Computed values

Calculations on Hf5AlN4 (space group I4/m) (at 6 GPa) with HSE yield a calculated bandgap of 0.00 eV. Calculations on BaIrGe (space group P4/nmm) (+1.5% biaxial strain parallel to (001)) with GGA-PBEsol (remark: doubtful) yield a strain energy of 3.664 meV per atom.